DFT results

Crystal; Symmetry; System; Method; Remark; Result
lanthanum oxide (La2O); No. 123; (1 1 0)-oriented surface, 10.2 Å film; HISS; -; electron work function 2.4 eV
rock-salt SrO; Fm-3m; Ce substituting for Sr, 1 in 16; HSE06 hybrid DFT; doubtful: it includes the strain energy of another functional's geometry; substitution energy E_sub -0.5 eV